First-principles data

At the r²SCAN+rVV10 level, Ni<sub>3</sub>Fe in Pmmm shows a calculated VBM–CBM gap of 0.0 eV.
According to PBEsol, In<sub>4</sub>AlAs<sub>3</sub>Sb<sub>2</sub> in Imm2 (remark: without LO-TO splitting) has a highest optical phonon frequency at Γ of 320 1/cm.
According to r2SCAN, Hf5C4O in R-3m (-3% uniaxial strain along [11-20], other dimensions held) has a calculated VBM–CBM gap of 0.0 eV.
According to HISS, C<sub>6</sub>H<sub>16</sub>Al<sub>2</sub>Cl<sub>4</sub>N<sub>2</sub> in P-1 (+1% uniaxial strain along [010], other dimensions held) has a calculated minimum direct energy gap of 7.952 eV.
According to PBEsol, InBi in P2/m (P2/m order with 42% unlike pairs) (remark: doubtful) has an E − E(P2/m order, 50% unlike pairs) of 13.60 meV/atom.
At the PBEsol level, Sr<sub>5</sub>PbS<sub>6</sub> in P-31m (remark: doubtful) shows a CBM effective mass of 0.82 m0.
According to HSE06, Ca<sub>5</sub>Au<sub>4</sub>Mg in P4/mmm (+1.2% uniaxial strain along [001]) has a DOS near E<sub>F</sub> (about ±0.2 eV) of 0.471 states/eV per atom.
According to HSE06+BSE, ScCr<sub>2</sub>AlO<sub>6</sub> in R3 (+1.6% uniaxial strain along [0001], other dimensions held) has a ground-state direct-exciton binding energy of 2.251 eV.
At the PBEsol level, Pb<sub>2</sub>GeO<sub>4</sub> in P2<sub>1</sub>/c shows a formation energy of -1.4 eV atom⁻¹.
At the LAK level, MgHg<sub>3</sub>S<sub>2</sub>TeSe in Pm (remark: doubtful: it includes the strain energy of another functional's geometry) shows a formation energy of -0.3 eV atom⁻¹.
According to PBEsol, BaCuSeF in P4/nmm has a minimum optical phonon frequency ω<sub>min</sub> at the Γ point (imaginary modes negative) of 23.85 1/cm, an orientationally averaged electronic relative permittivity ε<sub>r</sub>,∞ of 6.349 and a zero-frequency electronic refractive index (directional average) of 2.520.
At the rev-vdW-DF2 level, WMoS2Te2 in R3m shows a formation energy of -0.5 eV atom⁻¹.
According to PBEsol, HfS<sub>2</sub> in Pca2<sub>1</sub> has a hole effective mass m<sub>h</sub>* harmonically averaged over directions of 0.343 m0.
At the PBEsol level, Sc<sub>4</sub>In<sub>3</sub>N<sub>7</sub> in I4/mmm shows a hole effective mass m<sub>h</sub>* harmonically averaged over directions of 0.485 m0.
At the PET-OMat-S (machine-learned potential) level, Fe<sub>4</sub>PtNi in P6/mmm (+2% biaxial strain in the (0001) plane, other dimensions held) shows a strain energy per atom of 11.73 meV/atom and a mean in-plane stress σ<sub>∥</sub> (positive = tensile) of 3.120 GPa.
At the HSE06 level, AgGaS<sub>2</sub> in R3m (on the lattice of AgAlS2) shows a calculated minimum direct energy gap of 1.838 eV, a hole effective mass m<sub>h</sub>* harmonically averaged over directions of 0.556 m0 and a median optical transition energy of 6.274 eV. As measured, unstrained AgGaS2 (I-42d) has a band gap of 2.62 eV (298 K).
According to LDA (VWN), Sc<sub>5</sub>IrIn<sub>4</sub> in P4/mmm has a DOS near E<sub>F</sub> (about ±0.2 eV) of 0.862 states/eV per atom.
According to LDA, fluorite-type SiO2 in Fm-3m has a formation energy of -2.1 eV atom⁻¹. When SiO2 (phase not stated) is measured, the formation enthalpy is -217.7 kcal/mol, or -3.147 eV/atom (298 K, crystalline).
According to rev-vdW-DF2, CdCl2-type MgCl<sub>2</sub> has a ρ<sub>calc</sub> of 2.383 g/cm3, a mean distance to the closest neighbouring atom of 2.506 Å, a unit-cell parameter a of 3.630 Å, a lattice constant c of 17.43 Å and a Mg-site bond length averaged over the 6 nearest neighbours of 2.506 Å. Experiment gives it a density of 2320 kg/m³ (hexagonal, 298 K) and a = 3.632, c = 17.795 Å.
At the WC level, Fe<sub>6</sub>BSi<sub>2</sub> in P-62m shows a DOS near E<sub>F</sub> (about ±0.2 eV) of 0.625 states/eV per atom, a spin polarization P close to the Fermi level of -36.97 % and a max. atomic spin moment m<sub>s</sub> of 2.131 μB.
According to PBEsol, Ti3GaVSe8 in R3m has a DOS near E<sub>F</sub> (about ±0.4 eV) of 0.442 states/eV per atom, a spin polarization P close to the Fermi level of -8.67 % and a max. atomic spin moment m<sub>s</sub> of 1.560 μB.
According to r2SCAN, NbMoF6 in Fm-3m has a formation energy of -2.8 eV atom⁻¹.
According to PBEsol, RbReO<sub>4</sub> in I4<sub>1</sub>/a (+3% biaxial strain in the (100) plane, other dimensions held) has a static relative permittivity of 6.
At the r2SCAN level, ThSi2-type YSi2 in I41/amd (+2.4% biaxial strain in the (001) plane) shows an ε<sub>zz</sub> (z normal to the (001) plane) of -4.232 %.